DFT results

- non-crystalline GeSb2Te4: r2SCAN+rVV10 (remark: a learned potential made the glass) harmonic heat capacity (500 K) 0.209 J/(g K), harmonic heat capacity (600 K) 0.210 J/(g K)
- amorphous Si77Sr23 oxide: r2SCAN+rVV10 (remark: a learned potential made the glass; the cells have voids) harmonic heat capacity (100 K) 0.255 J/(g K), harmonic heat capacity (150 K) 0.378 J/(g K), harmonic heat capacity (200 K) 0.477 J/(g K), harmonic heat capacity (250 K) 0.558 J/(g K), harmonic heat capacity (300 K) 0.626 J/(g K), harmonic heat capacity (400 K) 0.727 J/(g K)
- non-crystalline Te20.6O67.6W5.9La5.9: r2SCAN+rVV10 (remark: a learned potential made the glass) harmonic heat capacity (100 K) 0.174 J/(g K), harmonic heat capacity (150 K) 0.238 J/(g K), harmonic heat capacity (200 K) 0.285 J/(g K), harmonic heat capacity (250 K) 0.319 J/(g K), harmonic heat capacity (300 K) 0.345 J/(g K), harmonic heat capacity (400 K) 0.379 J/(g K)
- amorphous Ge31S36Te33: r2SCAN+rVV10 (remark: a learned potential made the glass) harmonic heat capacity (500 K) 0.318 J/(g K), harmonic heat capacity (600 K) 0.321 J/(g K)